With PBE, we obtain for VSbO4 [I41md] a net moment of 0.0 μB per atom.

With PBE, we obtain for Li2CuSi [F-43m] a net moment of 0.0 μB per atom.